Calculated properties

Compound  Space group  Theory  Remark  net spin moment [μB/atom]
TiV5W3Ag  P4/nmm  r2SCAN  -  0.00
MgLi2O2  Ibca  r2SCAN  -  0.00
CrTi8B18  P6/mmm  r2SCAN  the magnetic order is undecided  0.06
Ta2Zr3N6  R-3m  r2SCAN  -  0.00
MgK2Te2  Ibam  r2SCAN+rVV10  -  0.00
Al4BeSbAs3Te  Cm  r2SCAN  -  0.00
TiBaO3  P-1  HSE06  -  0.00
Zr3Cu3GeSi2  Fmmm  r2SCAN  -  0.00